Simulation summary

crystal  symmetry  case  theory  result
rhombohedral ordered In0.5Al1.5O3  R3, rhombohedral  (11-20)-plane biaxial strain: +3%, cell clamped out of plane  SevenNet-0+D3(BJ) (machine-learned potential)  ΔE vs. the undeformed cell 22.71 meV atom⁻¹; average in-plane stress (tensile positive) 11.96 GPa
trigonal Ta4CN  P31m, trigonal  (0001)-plane biaxial strain: -1%  SevenNet-0 (machine-learned potential)  ΔE vs. the undeformed cell 2.882 meV atom⁻¹; average in-plane stress (tensile positive) -3.314 GPa
hexagonal ordered W0.5Mo0.5S2  P-6m2, hexagonal  +2.4% [0001] uniaxial strain  optB88-vdW  ΔE vs. the undeformed cell 1.483 meV atom⁻¹; stress along the uniaxial loading direction (positive for tension) 0.989 GPa
In3GaS6  R3  +1.5% uniaxial strain along [11-20]  GGA-PBE  ΔE vs. the undeformed cell 1.069 meV atom⁻¹; stress along the uniaxial loading direction (positive for tension) 1.086 GPa
tetragonal IrWO6  P4/mmm, tetragonal  +1.2% [001] uniaxial strain  PET-OMat-S (machine-learned potential)  ΔE vs. the undeformed cell 3.125 meV atom⁻¹; stress along the uniaxial loading direction (positive for tension) 5.878 GPa
trigonal ordered W0.5Mo0.5S1.5Se0.5  P3m1, trigonal  (0001)-plane biaxial strain: +1.6%  PBE+D3(BJ)  ΔE vs. the undeformed cell 7.335 meV atom⁻¹; average in-plane stress (tensile positive) 4.153 GPa
Pt4Zn3Ga3  P2/m  +0.8% biaxial strain in the (001) plane  PET-OMAD-S (machine-learned potential)  ΔE vs. the undeformed cell 1.302 meV atom⁻¹; average in-plane stress (tensile positive) 1.590 GPa
Li2NbBiO6  R-3  +3% biaxial strain in the (0001) plane  GGA-PBE  ΔE vs. the undeformed cell 11.48 meV atom⁻¹; average in-plane stress (tensile positive) 5.170 GPa
ordered TlCl0.5I0.5  -  nanosheet, strained +1.5% along both in-plane axes  PET-OMAD-S (machine-learned potential)  ΔE vs. the undeformed cell 2.375 meV atom⁻¹; avg. in-plane σ_2D (tension > 0) 0.444 N/m
Pt2NiAg2Cu7  Pmm2  +2% biaxial strain in the (001) plane  SevenNet-l3i5 (machine-learned potential)  ΔE vs. the undeformed cell 4.388 meV atom⁻¹; average in-plane stress (tensile positive) 2.454 GPa
hexagonal La2O3  -  (0001)-plane biaxial strain: +1.5%  GGA-PBEsol  ΔE vs. the undeformed cell 4.872 meV atom⁻¹; average in-plane stress (tensile positive) 3.303 GPa
monoclinic Ga5InN6  Cm, monoclinic  (001)-plane biaxial strain: +2%  PET-OMat-S (machine-learned potential)  ΔE vs. the undeformed cell 8.935 meV atom⁻¹; average in-plane stress (tensile positive) 5.658 GPa